Computed values

According to r²SCAN, a Zn atom (bonded to 4 O at 1.97 to 2.10 Å) in amorphous InGaZnO4 of low density (5.53 g/cm³) (defect-free, quenched sample 8) (remark: such values missed their lab check; a learned potential made the glass) has a quadrupole coupling C_Q of ⁶⁷Zn of 18.9 MHz and a field-gradient asymmetry η of 0.65.